{"compound": "TmFe4Cu3O12", "space_group": "Im-3", "system": "Ni substituting for Cu, 1 in 6", "method": "DFT (PBEsol)", "DOS within ~0.4 eV of EF [states/eV per atom]": 0.793, "spin polarisation of the electronic states near the Fermi level [%]": -53.90, "total spin moment per cell [Bohr magnetons]": 14.5, "max. atomic spin moment ms [Bohr magnetons]": 1.705}
{"compound": "NiB", "space_group": "Cmcm", "system": "Br substituting for B, 1 in 12", "method": "optB88-vdW", "remark": "doubtful: it includes the strain energy of another functional's geometry", "energy of substitution [eV]": 6.0}
{"compound": "PdZn5", "system": "(010)-oriented slab, t ≈ 12 Å, outermost Zn atoms replaced with In", "method": "DFT (PBEsol)", "average nearest-neighbor distance ⟨dNN⟩ [Å]": 2.748, "thickness t measured between outermost atomic centres [Å]": 12.91, "substituent–host nearest-neighbor distance in the film [Å]": 2.806}
{"compound": "PtTa2S6", "space_group": "C2/m", "method": "r2SCAN meta-GGA", "DOS within ~0.2 eV of EF [states/eV per atom]": 0.107}
{"compound": "tetragonal LaPdZnGe2", "space_group": "I-4m2", "system": "Ga substitutional on Zn, 1/5 substitution", "method": "HSE06 hybrid DFT", "DOS within ~0.4 eV of EF [states/eV per atom]": 0.181}
{"compound": "Mn2GeO4", "system": "(010) film, about 14 Å thick, with Zn for the outermost Mn", "method": "HISS", "net magnetization [μ_B/atom]": 1.0}
{"compound": "orthorhombic Ta4Ga2N", "space_group": "Pbam", "system": "(100) facet, thickness t = 7.2 Å", "method": "r2SCAN meta-GGA", "surface energy γ [J/m2]": 2.6}
{"compound": "tetragonal Mg14InBi", "space_group": "P4/mmm", "system": "neutral Mg-site vacancy (site 1 of 5), cell size N_atoms = 32", "method": "DFT (PBEsol)", "DOS within ~0.4 eV of EF [states/eV per atom]": 0.397}
{"compound": "orthorhombic Fe2CoNi3", "space_group": "Cmmm", "system": "(010) facet, thickness t = 10.4 Å", "method": "DFT (PBEsol)", "net magnetization [μ_B/atom]": 1.5}
{"compound": "monoclinic BiSbTe3", "space_group": "P2_1/m", "method": "HSE06@PBE", "calculated lowest direct band-gap energy E_dir [eV]": 0.608}
{"compound": "half-Heusler NiMnSb", "space_group": "F-43m", "system": "(110) surface, 6.2 Å film", "method": "DFT-LDA", "net magnetization [μ_B/atom]": 1.3}
{"compound": "Ga6Te3SeS2", "space_group": "Cm", "system": "sheet, 2 layers", "method": "r2SCAN+D3(BJ)", "remark": "doubtful", "ionization potential (IP) [eV]": 5.3}
{"compound": "hexagonal Ti3Rh2In3", "space_group": "P-62m", "system": "neutral Rh antisite on the Ti site, vs. pure elements, 24 atoms/cell", "method": "r2SCAN+SOC", "defect formation energy [eV]": 1.1}
{"compound": "cubic Pd2AuBi", "space_group": "Fm-3m", "system": "(110) facet, thickness t = 7.0 Å", "method": "DFT (PBEsol)", "DOS within ~0.2 eV of EF [states/eV per atom]": 0.403}
{"compound": "TaNb8", "space_group": "I4/mmm", "system": "(100) surface, 19.6 Å film", "method": "DFT (PBEsol)", "surface energy γ [J/m2]": 2.6}
{"compound": "MAX-phase Ti2CGe", "system": "neutral Ti-site vacancy, vs. pure elements, 32 atoms/cell", "method": "DFT-LDA", "remark": "doubtful: it includes the strain energy of another functional's geometry", "defect formation energy [eV]": 5.0}
{"compound": "tetragonal CaRuSn", "space_group": "P4/nmm", "system": "(100) facet, thickness t = 6.8 Å", "method": "r2SCAN+rVV10", "DOS within ~0.2 eV of EF [states/eV per atom]": 0.693}
{"compound": "monoclinic Sc3Hf2NbN6", "space_group": "C2/m", "method": "SevenNet-l3i5 (machine-learned potential)", "Hill-averaged shear modulus GH [GPa]": 132.6, "modulus of elasticity (Hill average) [GPa]": 336.1, "ν (Hill average)": 0.268, "polycrystalline P-wave velocity [km/s]": 7.178, "aggregate shear-wave velocity VS [km/s]": 4.044, "Debye temperature from elastic constants [K]": 594.9}
{"compound": "monoclinic lanthanum scandate", "space_group": "P2_1/m", "system": "(001) facet, thickness t = 12.8 Å", "method": "DFT (PBEsol)", "CBM depth below vacuum [eV]": 1.8}
{"compound": "tetragonal Ti5Mn4Cu", "space_group": "P4/mmm", "system": "(110) facet, thickness t = 8.4 Å", "method": "DFT (PBEsol)", "net magnetization [μ_B/atom]": 0.3}
{"compound": "monoclinic HfSn3S4Se4", "space_group": "Cm", "system": "2D sheet, layer count 1", "method": "MACE-MPA-0+D3(BJ) (machine-learned potential)", "cleavage energy [J/m2]": 0.4}
{"compound": "cubic TiCu2Al", "space_group": "Fm-3m", "system": "Ru substitutional on Ti, 1/8 substitution", "method": "DFT (PBEsol)", "DOS within ~0.4 eV of EF [states/eV per atom]": 0.531}
{"compound": "Co", "space_group": "P6/mmm", "system": "(0001) surface, 11.2 Å film", "method": "HSE06 hybrid DFT", "remark": "doubtful: the run may have ended in a false, metastable or unconverged electronic or spin state", "net magnetization [μ_B/atom]": 1.9}
{"compound": "tetragonal ScAl2Si", "space_group": "I-4m2", "method": "r2SCAN+D3(BJ)", "DOS within ~0.2 eV of EF [states/eV per atom]": 0.316, "average electron speed at the Fermi level [10⁵ m/s]": 6.776}